Simulation summary

r²SCAN+U and HSE06 predicts that monoclinic Li₂CrCl₄ [C2/m, monoclinic] has a ν of the strongest IR band of 52 cm^-1, an integrated intensity of the strongest infrared absorption band of 419 km/mol, a combined IR intensity of all vibrational modes of 1767 km/mol and a highest infrared-active longitudinal optical mode frequency of 372 cm^-1.
r2SCAN gives BaCa2Y6O12 [P-6] a ν of the strongest IR band of 253 cm^-1, an integrated intensity of the strongest infrared absorption band of 4955 km/mol, a combined IR intensity of all vibrational modes of 17753 km/mol and a highest infrared-active longitudinal optical mode frequency of 633 cm^-1.
r2SCAN predicts that spinel ZnSc₂Se₄ has a ν of the strongest IR band of 196 cm^-1, an integrated intensity of the strongest infrared absorption band of 2718 km/mol, a combined IR intensity of all vibrational modes of 3159 km/mol and a highest infrared-active longitudinal optical mode frequency of 308 cm^-1.
r2SCAN gives rhombohedral Sr₃YIrO₆ [R-3c, rhombohedral] a ν of the strongest IR band of 394 cm^-1, an integrated intensity of the strongest infrared absorption band of 1767 km/mol, a combined IR intensity of all vibrational modes of 6415 km/mol and a highest infrared-active longitudinal optical mode frequency of 601 cm^-1.
r²SCAN+rVV10 and r²SCAN predicts that orthorhombic SnBrCl [Pnma, orthorhombic] has a ν of the strongest IR band of 48 cm^-1, an integrated intensity of the strongest infrared absorption band of 306 km/mol, a combined IR intensity of all vibrational modes of 741 km/mol and a highest infrared-active longitudinal optical mode frequency of 248 cm^-1.
r²SCAN and HSE06 predicts that Y3RuO6 [R-3] has a ν of the strongest IR band of 394 cm^-1, an integrated intensity of the strongest infrared absorption band of 2971 km/mol, a combined IR intensity of all vibrational modes of 8912 km/mol and a highest infrared-active longitudinal optical mode frequency of 662 cm^-1.
r²SCAN+rVV10 and r²SCAN predicts that Ba2ThS6 [P42/nmc] has a ν of the strongest IR band of 292 cm^-1, an integrated intensity of the strongest infrared absorption band of 1157 km/mol, a combined IR intensity of all vibrational modes of 3037 km/mol and a highest infrared-active longitudinal optical mode frequency of 500 cm^-1.
r²SCAN+U and HSE06 predicts that rhombohedral MgMnO₂ [R-3m, rhombohedral] has a ν of the strongest IR band of 342 cm^-1, an integrated intensity of the strongest infrared absorption band of 1511 km/mol, a combined IR intensity of all vibrational modes of 2599 km/mol and a highest infrared-active longitudinal optical mode frequency of 652 cm^-1.